First-principles data

When a neutral Mo interstitial in TaMo2ReS8 [Pmm2] (24-atom cell) is calculated with PBE+D3(BJ) (remark: doubtful), the net spin moment of the cell is 0.320 μB and the largest spin moment on one atom is 0.100 μB.
We ran DFT-PBE on C substituting for N (site 1 of 4) in Ge2SiN4 [P21/m] (1 in 16) and found that its net spin moment of the cell is 1 μB and its largest spin moment on one atom is 0.372 μB.
We ran PBE+D3(BJ) on substitutional Sb on the Si site in orthorhombic disilicon dinitride oxide [Cmc2₁] (1 in 12) and found that its net spin moment of the cell is 1 μB and its largest spin moment on one atom is 0.183 μB.
When substitutional Ge on the B site in hexagonal B1 Mg1 O3 Rb1 [P6₃/mmc] (1 in 6) is calculated with PBEsol+D3, the net spin moment of the cell is 1 μB and the largest spin moment on one atom is 0.439 μB.